## C₆H₁₀ClNPbS₂ (No. 2)
PET-OMAD-S+D3(BJ) (machine-learned potential) results
volume: 10.7 A^3/atom

## WFeIr₆ intermetallic (No. 123)
vdW-DF-cx results
net magnetization: 0.00 μB/atom

## vanadium hafnium sulfide VHfS₄ (No. 82), antiferromagnetic order between adjacent (110) planes
PBEsol results
theoretical band gap Eg: 0.00 eV

## ordered PbSe₀.₇₅Te₀.₂₅ (No. 99)
evGW0@r2SCAN results
theoretical band gap Eg: 0.62 eV

## zinc tantalum oxide ZnTa₂O₆ (No. 136), biaxially strained by +1.5% in the (100) plane
HSE06 results
energy at which optical absorption first reaches 10 per micrometre: 4.937 eV
R(589 nm): 14.31 %
refractive index at a wavelength of 589 nm: 2.217
imaginary part of the refractive index at 589 nm: 0.000
refractive index at a wavelength of 193 nm: 2.612
imaginary part of the refractive index at 193 nm: 1.397

## TiAg (Fd-3m)
SCAN results
net magnetization: 0.91 μB/atom

## Cl₂CrF₄La (No. 139), (001) plane strained biaxially by +2%, remaining dimensions unchanged
r2SCAN+rVV10 results
maximum atom-resolved spin moment: 2.561 μ_B
orbital magnetic moment of the most magnetic element: -0.031 μ_B
energy relative to the unstrained structure: 10.84 meV atom⁻¹
average in-plane stress (tensile positive): 3.603 GPa

## gallium sulfide GaS (No. 166), [11-20] axis strained uniaxially by +2.4%
r2SCAN results
remark: doubtful
electron band mass: 0.49 m0

## titanium platinum boride Ti₂Pt₆B (No. 225)
PET-OMat-S (machine-learned potential) results
volume: 15.0 A^3/atom

## ordered Ta₀.₂₅Nb₀.₇₅As₀.₂₅P₀.₇₅ (No. 8), biaxially strained by -1.5% in the (001) plane
PBEsol results
density of states N(E) averaged over approximately EF ± 0.2 eV: 0.138 states/eV per atom
energy relative to the unstrained structure: 7.360 meV atom⁻¹
average in-plane stress (tensile positive): -4.861 GPa

## barium aluminum bismuth oxide Ba₂AlBiO₆ (No. 225)
OFR2 results
volume: 13.3 A^3/atom

## cesium thallium mercury antimonide CsTlHg₂Sb₂ (No. 164)
vdW-DF2 results
volume: 41.6 A^3/atom

## sodium lithium chromium oxide NaLiCrO₄ (No. 82)
PBEsol results
E_form: -2.01 eV atom⁻¹

## Hf4NiGaN2 (P-6m2)
PBEsol+DMFT results
maximum long-time d-shell magnetic moment in the paramagnetic phase: 0.077 μ_B
maximum short-time (τ = 0) d-shell moment: 1.041 μ_B
mass enhancement m*/m: 1.060

## Fe₄GaIr₂Ru₂Ti₄Zn₃ (No. 42), at p = 4 GPa
r2SCAN results
volume: 13.2 A^3/atom

## C₆FeGe₂P₆ (No. 162)
rVV10 results
θD^el: 261.2 K